Computed values

Ta3MoZn2C2 (P3m1); r2SCAN+SOC; average volume per atom: 14 Å^3/atom
GeSi6C7 (I-4m2), on the lattice of SnSi6C7; HSE; calculated band gap: 2.2 eV
Ag2HgSnSe4 (I-42m); HSE; enthalpy of formation: -0.3 eV atom⁻¹
Zr2Nb4C3 (P-3m1); PET-OMAD-S (machine-learned potential); enthalpy of formation: -0.6 eV atom⁻¹